Crystal, Case, Functional, Remark, Result
amorphous MoO3 with 4.1 OH/nm² (model of the native oxide on Mo), "reaction O-H* + MoO2Cl2 → O-MoO2Cl* + HCl at a full inhibitor layer of pyridine (bound by pyridine → C5H4N* + H*; 2.0 per nm²), less one molecule per cell,, at a gas pressure of 10 Pa, in a 1.46 nm² simulation cell", transition-state theory on r²SCAN+rVV10, "not checked against measurements; a lower path may exist; a structure isn't fully relaxed; from a constrained structure, not a true saddle; one patch of a glass that a learned potential made; the constraint may raise the top; with estimated vibrations", log10(k_−1/s⁻¹) for the reverse step at 400 °C 4.7
amorphous RuO2 film on Ru(0001) bearing 3.8 OH/nm² (model of the native oxide on Ru), "reaction [C4H9S]* + Ru(EtCp)2 → EtCp* + [C4H9S]Ru(EtCp) (Ru(EtCp)2 = bis(ethylcyclopentadienyl)ruthenium) at a full inhibitor layer of butanethiol (bound by BuSH + OH* → C4H9S* + H2O; 3.8 per nm²), less one molecule per cell,, surface cell area 1.57 nm²", optB88-vdW//r²SCAN+rVV10, not checked against measurements; its electronic state is in doubt; one patch of a glass that a learned potential made; the reference layer relaxed to a lower form, energy of the separated products relative to the separated reactants 3.14 eV
"bare cubic TaN(100), distorted", "reaction Hf(NMe2)4 → C8H23HfN4* + H* (by C-H scission, with the H going to the surface's N; Hf(NMe2)4 = tetrakis(dimethylamido)hafnium), 1.54 nm² cell, gas at 10 Pa", transition-state theory on optB88-vdW//r²SCAN+rVV10, r2SCAN+rVV10 missed its lab check on sticking probabilities; a structure isn't fully relaxed; includes a rearrangement of the surface; its electronic state is in doubt; the ideal slab's distortion is peculiar to this cell; with estimated vibrations, log10 of the forward rate constant from the adsorbed state (s⁻¹) at 250 °C -0.8
a-HfO2 with an OH site density of 6.7 sites/nm², "reaction O-H* + HfCpCl3 → O-Hf(C5H5)Cl2* + HCl (HfCpCl3 = trichloro(cyclopentadienyl)hafnium) at a full inhibitor layer of aniline (bound by aniline + OH* → C6H6N* + H2O; 4.2 per nm²), at a gas pressure of 10 Pa, in a 1.19 nm² simulation cell", transition-state theory on optB88-vdW//r²SCAN+rVV10, "not checked against measurements; a higher saddle may lie on the way; from a constrained structure, not a true saddle; one patch of a glass that a learned potential made; the products lie above the transition state; with estimated vibrations", "log10 of the site-normalised net rate (s⁻¹) at 150 °C, parallel reactions not considered -24.6; log10 of the site-normalised net rate (s⁻¹) at 250 °C, parallel reactions not considered -20.4; log10 of the site-normalised net rate (s⁻¹) at 350 °C, parallel reactions not considered -17.5"
bare cobalt(0001), "reaction Ru(acac)2(CO)2 → C12H13O6Ru* + H* (by C-H scission; Ru(acac)2(CO)2 = bis(acetylacetonato)dicarbonylruthenium), surface cell area 1.47 nm²", rev-vdW-DF2//r²SCAN+rVV10, r2SCAN+rVV10 missed its lab check on barriers; a higher saddle may lie on the way; an unconfirmed saddle; crowded by its periodic images; the adsorbed molecule has a nearly broken bond, activation energy from the adsorbed state 0.30 eV
bare copper(111), "(cyclopentadienyl)tris(dimethylamido)hafnium adsorbed on a full inhibitor layer of butanoic acid (bound by nPrCOOH → C4H7O2* + ½ H2; 6.1 per nm²), less one molecule per cell,, surface cell area 1.48 nm²", optB88-vdW//r²SCAN+rVV10, not checked against measurements, "molecular E_ads, negative for exothermic adsorption -0.83 eV"
bare W(110), "reaction [C6H6N]* + HfCp2Cl2 → Cl* + [C6H6N]Hf(C5H5)2Cl* (HfCp2Cl2 = dichlorobis(cyclopentadienyl)hafnium) at a full inhibitor layer of aniline (bound by aniline → C6H6N* + ½ H2; 2.7 per nm²), 1.48 nm² cell", optB88-vdW//r²SCAN+rVV10, not checked against measurements; an unconfirmed saddle, TS energy relative to separated reactants 0.33 eV; activation energy from the adsorbed state 1.35 eV
"hydroxylated hexagonal La2O3(0001), with 10.0 OH per nm²", "reaction Ru(EtCp)2 → Ru(EtCp)* + EtCp* (Ru(EtCp)2 = bis(ethylcyclopentadienyl)ruthenium), 1.20 nm² cell", HSE06-D3(BJ)//r²SCAN+rVV10, "r2SCAN+rVV10 missed its lab check on barriers; crowded by its periodic images; the saddle covers only part of the step; the slab has a lower form; the surface has many forms, and lower ones may exist", activation energy from the adsorbed state 3.00 eV; TS energy relative to separated reactants 1.75 eV
"Ru(0001), with a quarter layer of O in hcp hollows (2×2)", "MoCl5 adsorbed, 1.01 nm² cell", RPBE//r²SCAN+rVV10, not checked against measurements, "molecular E_ads, negative for exothermic adsorption -1.41 eV"
amorphous Si3N4 with 4.3 NH2 and 4.3 NH per 100 Å² of surface, "reaction [C7H5O2]* + Hf(NMe2)4 → NMe2* + [C7H5O2]Hf(NMe2)3 (Hf(NMe2)4 = tetrakis(dimethylamido)hafnium) at a full inhibitor layer of benzoic acid (bound by PhCOOH + NH2* → C7H5O2* + NH3; 4.3 per nm²), surface cell area 1.16 nm²", optB88-vdW//r²SCAN+rVV10, "not checked against measurements; from a constrained structure, not a true saddle; its edge-sharing tetrahedra may be unusually reactive; one patch of a glass that a learned potential made; the slab has a lower form", TS energy relative to separated reactants 9.01 eV; activation energy from the adsorbed state 10.01 eV
amorphous SiO2 with 4.1 OH per nm², "tricarbonyl(trimethylenemethane)ruthenium adsorbed on a full inhibitor layer of benzoic acid (bound by PhCOOH + OH* → C7H5O2* + H2O; 3.4 per nm²), less one molecule per cell,, 1.45 nm² cell", transition-state theory on rev-vdW-DF2//r²SCAN+rVV10, not checked against measurements; one patch of a glass that a learned potential made; the slab has a lower form; with estimated vibrations, Arrhenius desorption activation energy of the intact molecule at 250 °C 0.64 eV; decadic logarithm of the molecular desorption rate constant in s⁻¹ at 150 °C 9.9; decadic logarithm of the molecular desorption rate constant in s⁻¹ at 250 °C 11.3; decadic logarithm of the molecular desorption rate constant in s⁻¹ at 350 °C 12.3
"H-terminated Ge(100)-(2×1), one H per surface dimer atom", "reaction Ge-H* + AsH3 → Ge-AsH2* + H2, surface cell area 1.28 nm²", optB88-vdW//r²SCAN+rVV10, not checked against measurements, reaction energy from the separated reactants to the adsorbed products -0.67 eV; energy of the separated products relative to the separated reactants -0.62 eV; product desorption energy 0.05 eV
dimerized Si(100)-(2×1) slab bearing one OH per dimer along one side of the row and one H per dimer along the other, "MoCl5 adsorbed on a full inhibitor layer of (dimethylamino)trimethylsilane (bound by SiMe3(NMe2) + H* → SiC3H9* + C2H7N; 3.4 per nm²), less one molecule per cell,, at a gas pressure of 10 Pa, in a 1.18 nm² simulation cell", transition-state theory on optB88-vdW//r²SCAN+rVV10, not checked against measurements; an electron may have moved between the precursor and the surface; with estimated vibrations, "log10 θ_mol,eq (fractional, non-reactive) at 400 °C -3.4"
bare Mo(110), "reaction MoO2Cl2 → MoO2Cl2* (between the inhibitors) at a full inhibitor layer of CF3C2H4SH (bound by CF3C2H4SH → C3H4SF3* + ½ H2; 5.9 per nm²), 1.54 nm² cell, gas at 10 Pa", transition-state theory on rev-vdW-DF2//r²SCAN+rVV10, "not checked against measurements; from a constrained structure, not a true saddle; its electronic state is in doubt; the inhibitors move aside, over an unknown barrier; the top may be a constrained point on the way into the layer; with estimated vibrations", log10 of the forward rate constant from the adsorbed state (s⁻¹) at 400 °C -13.9
bare β-Mo2N(001), "reaction SiMe3(NMe2) → SiMe3* + NMe2* (SiMe3(NMe2) = (dimethylamino)trimethylsilane), surface cell area 1.44 nm²", r²SCAN+rVV10, not checked against measurements; r2SCAN+rVV10's magnetism here may be an artefact; the path was followed in a higher electronic state; the slab has a lower form, reaction energy from the separated reactants to the adsorbed products -1.58 eV
"amorphous WO3 with an OH density of 4.1 nm⁻², as a model of native W oxide", "reaction [C4H9O3P]H* + MoO2Cl2 → [C4H9O3P]MoO2Cl* + HCl at a full inhibitor layer of butylphosphonic acid (bound by BuPO3H2 + OH* → PC4H10O3* + H2O; 1.4 per nm²), less one molecule per cell,, at a gas pressure of 10 Pa, in a 1.46 nm² simulation cell", transition-state theory on HSE06-D3(BJ)//r²SCAN+rVV10, "not checked against measurements; a chelated product may be lower; a lower path may exist; from a constrained structure, not a true saddle; one patch of a glass that a learned potential made; the products lie above the transition state; the separated products may be too high; with estimated vibrations", "log10 of the site-normalised net rate (s⁻¹) at 250 °C, parallel reactions not considered 1.2; log10 of the site-normalised net rate (s⁻¹) at 400 °C, parallel reactions not considered 0.9; log10 of the site-normalised net rate (s⁻¹) at 550 °C, parallel reactions not considered 0.6"
bare TiN(100), "reaction MoO2Cl2 → MoO2Cl* + Cl* at a full inhibitor layer of p-toluidine (bound by toluidine → C7H8N* + ½ H2; 5.6 per nm²), 1.78 nm² cell, gas at 10 Pa", transition-state theory on optB88-vdW//r²SCAN+rVV10, "not checked against measurements; from a constrained structure, not a true saddle; the inhibitors move aside, over an unknown barrier; with estimated vibrations", activation energy for reaction out of the adsorbed state from the Arrhenius equation at 400 °C 4.15 eV; log10 of the forward rate constant from the adsorbed state (s⁻¹) at 400 °C -20.6; log10 of the reactive sticking probability at 400 °C -33.7
hydroxylated m-ZrO2(-111) with 4.5 × 10¹⁴ bridging OH/cm², "reaction [C2H3O2]* + HfCl4 → Cl* + [C2H3O2]HfCl3* at a full inhibitor layer of acetic acid (bound by AcOH + OH* → C2H3O2* + H2O; 4.5 per nm²), less one molecule per cell,, at a gas pressure of 10 Pa, in a 1.33 nm² simulation cell", transition-state theory on r²SCAN+rVV10, "not checked against measurements; a higher saddle may lie on the way; an unconfirmed saddle; in the adsorbed product the ligand only bridges to the surface; the product can fall back, so it assumes a further step that takes 1 s; with estimated vibrations", "log10 of the site-normalised net rate (s⁻¹) at 150 °C, parallel reactions not considered 3.2; log10 of the site-normalised net rate (s⁻¹) at 250 °C, parallel reactions not considered 2.6; log10 of the site-normalised net rate (s⁻¹) at 350 °C, parallel reactions not considered 2.2"
bare rhodium(111), "(dimethylamino)trimethylsilane adsorbed, at a gas pressure of 10 Pa, in a 0.99 nm² simulation cell", transition-state theory on r²SCAN+rVV10, r2SCAN+rVV10's magnetism here may be an artefact, "log10 θ_mol,eq (fractional, non-reactive) at 250 °C -0.4"
bare C54-TiSi2(001), "MoCl5 adsorbed on a full inhibitor layer of 3-hexyne (bound by hexyne → C6H9* + H*; 2.6 per nm²), less one molecule per cell,, 1.57 nm² cell, gas at 10 Pa", transition-state theory on optB88-vdW//r²SCAN+rVV10, not checked against measurements; the slab has a lower form; with estimated vibrations, "log10 θ_mol,eq (fractional, non-reactive) at 400 °C 0.0"
bare amorphous Al2O3, "reaction Ru(tmm)(CO)3 → Ru(tmm)(CO)2* + CO (Ru(tmm)(CO)3 = tricarbonyl(trimethylenemethane)ruthenium), 1.11 nm² cell, gas at 10 Pa", transition-state theory on ωB97M-V//r²SCAN+rVV10, r2SCAN+rVV10 missed its lab check on sticking probabilities; one patch of a glass that a learned potential made, log10(k_−1/s⁻¹) for the reverse step at 250 °C 12.9; log10 of the reactive sticking probability at 250 °C -2.6